Simulation summary

* F-decorated O vacancy near the interface of amorphous HfO₂ on amorphous InGaZnO₄, 0.0 angstroms inside the HfO₂ (amorphous) from interface 1: DFT (r2SCAN) (remark: one site in one model; includes a wider rearrangement of the stack; a lower structure may be missing; not checked against measurements) energy to release F to an interstitial site 5.5 Å into amorphous HfO₂, Fermi level at the VBM of amorphous InGaZnO₄ -0.85 eV, binding energy (positive if bound) relative to interstitial F 5.5 Å into the amorphous HfO₂, Fermi level at mid-gap of amorphous InGaZnO₄ 0.66 eV, energy to release F to an interstitial site 5.5 Å into amorphous HfO₂, Fermi level at the CBM of amorphous InGaZnO₄ 1.02 eV